First-principles data

| Compound | Space group | Functional | Result |
|---|---|---|---|
| LaFeCoC2 | I-4m2 | r²SCAN | Drude plasma energy 3.8 eV; rms electron speed at EF 0.42 ×10⁶ m/s; sum of the spin-up and spin-down DOS at the Fermi energy 0.38 per eV per atom; electron–phonon coupling constant λ 0.28; transport electron-phonon coupling constant 0.29; phonon energy at 50% of the integrated transport EPC strength λtr 26 meV |
| URh3B | Pm-3m | PBEsol | ħω_p (majority spin) 2.4 eV; majority-spin DOS at EF 1.03 per eV per atom; e–ph coupling parameter λ_maj of majority-spin electrons 0.53; spin-resolved λtr for the majority channel 0.54; spin-resolved plasma frequency (minority channel) 1.5 eV; Fermi-level DOS of minority-spin electrons 0.034 per eV per atom |
| Pt2Te3 | R-3m | PBEsol + spin-orbit coupling | ħω_p,a 4.0 eV; ħω_p,c 2.3 eV |
| HoCo3Cu2 | P6/mmm | PBEsol | plasma energy ħω_p per spin 2.1 eV; density of states at the Fermi level per spin 0.41 per eV per atom; EPC constant λ (each spin) 0.25; λtr (each spin) 0.27 |
| gamma-TiCu | P4/nmm | r²SCAN | ħω_p,a 4.6 eV; ħω_p,c 3.7 eV |
| Nb8Ge | Fmmm | r²SCAN | Drude plasma energy 3.6 eV; rms electron speed at EF 0.34 ×10⁶ m/s; sum of the spin-up and spin-down DOS at the Fermi energy 0.76 per eV per atom; electron–phonon coupling constant λ 0.83; transport electron-phonon coupling constant 0.82; phonon energy at 50% of the integrated transport EPC strength λtr 15 meV |
| Co3NiPt4 | I4/mmm | PBEsol | ħω_p (majority spin) 5.0 eV; majority-spin DOS at EF 0.21 per eV per atom; e–ph coupling parameter λ_maj of majority-spin electrons 0.12; spin-resolved λtr for the majority channel 0.12; spin-resolved plasma frequency (minority channel) 3.5 eV; Fermi-level DOS of minority-spin electrons 0.86 per eV per atom |
| MgZn2-type ZrTc2 | - | r²SCAN | Drude plasma energy 4.0 eV; rms electron speed at EF 0.34 ×10⁶ m/s; ω_log 14 meV; Allen–Dynes root-mean-square phonon frequency ω2 16 meV; electron-phonon coupling constant λ times mean square phonon energy 320 meV²; phonon energy ħω where cumulative λ(ω) reaches λ/2 15 meV |